Calculated properties

| crystal | symmetry | case | functional | remark | formation energy per step-edge period [meV] | formation energy per unit length of step edge [meV/Å] |
|---|---|---|---|---|---|---|
| rhodium metal | Fm$\bar{3}$m, no. 225 | ledge along [1$\bar{1}$0] on the (110)-oriented surface, non-reconstructed (7 7 $\bar{1}$) vicinal slab, 1 ML step height, 13.2 Å terrace width | RPBE on rescaled PBEsol geometries | the same calculation in r2SCAN+rVV10 missed its lab check; not converged with the slab's thickness or the k-mesh | -5 | -1.8 |